{"formula": "rhombohedral NiAgAl2", "sg": "#166", "xc": "DFT (PBE)", "remark": "doubtful", "density of states within about 0.2 eV of the Fermi level [states/eV per atom]": 0.354}
{"formula": "trigonal TiSiC2", "sg": "#156", "case": "biaxially strained by -0.75% in the (0001) plane", "xc": "PBE+D2", "mean electron effective mass [m_e]": 0.33}
{"formula": "tetragonal Cd3SSe2", "sg": "#119", "xc": "r2SCAN meta-GGA", "shear modulus (Hill average) [GPa]": 15.73, "Young's modulus (Hill average) [GPa]": 43.06, "elastic constant C11 [GPa]": 81.54, "elastic constant C12 [GPa]": 34.26, "elastic constant C13 [GPa]": 48.93}
{"formula": "RuNiSi2", "sg": "P21", "case": "-3.6% biaxial strain in the (001) plane, other dimensions held", "xc": "DFT (PBE)", "computed band gap [eV]": 0.0}
{"formula": "trigonal HfCrN2", "sg": "#156", "xc": "DFT (PBE)", "remark": "not the ground state", "density of states within about 0.2 eV of the Fermi level [states/eV per atom]": 0.507, "mean Fermi velocity [10⁵ m/s]": 3.898, "spin polarisation near the Fermi level [%]": 1.84, "largest spin moment on one atom [μB]": 2.462}
{"formula": "tetragonal CuBiS2", "sg": "#122", "case": "with the lattice vectors of CuInS2", "xc": "AM05", "computed band gap [eV]": 0.0, "lab value": "unstrained CuBiS2 (Pnma): band gap 1.65 eV"}
{"formula": "orthorhombic BaPbZr2O6", "sg": "#25", "case": "ε = +3% along [001], all other strain components zero", "xc": "rVV10", "mean electron effective mass [m_e]": 1.24}
{"formula": "tetragonal RbScCuN2", "sg": "#115", "xc": "PBE+D2", "density of states within about 0.2 eV of the Fermi level [states/eV per atom]": 0.698}
{"formula": "cubic Li3Hg", "sg": "#225", "xc": "revPBE", "lowest optical phonon at the zone centre (negative if imaginary) [cm⁻¹]": 174.5}
{"formula": "In2SeS", "case": "2D form", "xc": "DFT (PBE)", "remark": "doubtful", "ionization energy [eV]": 6.0}
{"formula": "VPtTe4", "sg": "C2/m", "case": "-1.5% uniaxial strain along [001]", "xc": "PBE+D3(BJ)", "density of states within about 0.2 eV of the Fermi level [states/eV per atom]": 0.566, "spin polarisation near the Fermi level [%]": 44.92, "largest spin moment on one atom [μB]": 1.451, "energy relative to the unstrained cell [meV/atom]": 0.985, "uniaxial stress, positive in tension [GPa]": -0.791}
{"formula": "AsSbSeTe2", "case": "2D form, in-plane ε_xx = ε_yy = +1.5%", "xc": "HSE06 hybrid DFT", "ionization energy [eV]": 5.4}
{"formula": "orthorhombic AuFeSe2", "sg": "#38", "xc": "DFT (PBEsol)", "remark": "doubtful", "net magnetic moment [μB/atom]": 0.8}
{"formula": "TiNbO4", "sg": "P21", "xc": "r2SCAN meta-GGA", "remark": "doubtful: it includes the strain energy of another functional's geometry", "formation energy [eV/atom]": -3.0}
{"formula": "orthorhombic NbWV2Se8", "sg": "#44", "xc": "DFT (PBE)", "remark": "doubtful: it includes the strain energy of another functional's geometry", "formation energy [eV/atom]": -0.5}
{"formula": "trigonal WMoTa2S8", "sg": "#156", "case": "-1.5% (0001) biaxial strain, out-of-plane dimension fixed", "xc": "r2SCAN meta-GGA", "density of states within about 0.4 eV of the Fermi level [states/eV per atom]": 0.303}
{"formula": "cubic PtCu2", "sg": "#225", "case": "with the lattice vectors of PtAl2", "xc": "WC", "remark": "doubtful", "density of states within about 0.2 eV of the Fermi level [states/eV per atom]": 0.456}
{"formula": "Ti2SiGe3", "sg": "C2", "xc": "PET-MAD-S 1.6 (machine-learned potential)", "volume [Å³/atom]": 15}
{"formula": "hexagonal BeSc2P2S", "sg": "#187", "xc": "r2SCAN meta-GGA", "mean electron effective mass [m_e]": 0.64}
{"formula": "ZnNi4O7", "sg": "C2/c", "xc": "r2SCAN meta-GGA", "net magnetic moment [μB/atom]": 0.0}
{"formula": "tetragonal Pt2Ag2AlAs", "sg": "#99", "case": "biaxially strained by -1% in the (100) plane", "xc": "DFT (PBEsol)", "lattice constant c [Å]": 6.311, "density [g/cm³]": 11.67, "mean distance to the nearest neighbour [Å]": 2.539, "shortest distance from Pt to its first shell of neighbours [Å]": 2.519, "longest distance from Pt to its first shell of neighbours [Å]": 3.032, "strain normal to the (100) plane [%]": 1.599}
{"formula": "AgCrF5", "sg": "P21/c", "xc": "PBE+U", "net magnetic moment [μB/atom]": 0.3}
{"formula": "AlB4N4P", "sg": "R3m", "xc": "PET-OMat-S (machine-learned potential)", "formation energy [eV/atom]": -0.7}
{"formula": "marcasite-type osmium diphosphide", "case": "ε = +2% along [100], all other strain components zero", "xc": "DFT (PBEsol)", "energy relative to the unstrained cell [meV/atom]": 7.677, "uniaxial stress, positive in tension [GPa]": 8.348}